[r2SCAN] NaNbS3 (sodium niobium sulfide) [Amm2, No. 38]: reciprocal of the direction-averaged inverse hole effective mass = 0.594 m₀
[PET-OMat-S (machine-learned potential)] Pd5ZnP (palladium zinc phosphide) [P4/mmm, No. 123]: mean atomic volume = 15 Å³/atom